Compound  Symmetry  Case  Functional  Remark  Change in fault energy per 1% of sites, estimated for a dilute random solid solution [mJ/m²]
Ir  Fm$\bar{3}$m  Cu replacing Ir at the coherent twin interface with (111) twin plane  r²SCAN  this method missed its lab check  -6.0
Ag  Fm-3m  Ta on Ag's site at the coherent twin boundary on (111)  r²SCAN  this method missed its lab check  1.9
Rh  Fm$\bar{3}$m  Re replacing Rh at the coherent twin interface with (111) twin plane  r²SCAN  this method missed its lab check  -6.8
Au  Fm-3m  Mo on Au's site at the coherent twin boundary on (111)  r²SCAN  this method missed its lab check  2.2
Ru  Fm$\bar{3}$m  Be replacing Ru at the coherent twin interface with (111) twin plane  r²SCAN  this method missed its lab check; the reference site may not be converged  0.8
Cu  Fm$\bar{3}$m  Sc replacing Cu at the coherent twin interface with (111) twin plane  r²SCAN  this method missed its lab check  -0.7
Re  P6$_3$/mmc  zirconium on a rhenium site at an I2-type (0001) stacking fault  r²SCAN  this method missed its lab check  -53.6
Al  Fm$\bar{3}$m  Ru replacing Al at the coherent twin interface with (111) twin plane  r2SCAN (VASP)  this method missed its lab check; the reference site may not be converged  8.9